crystal & symmetry & system & method & work function [eV] \\
\hline
Ni4As3Bi(100) surface & Imm2, No. 44 & d_slab = 3.7 Å & DFT (LDA) & 4.6 \\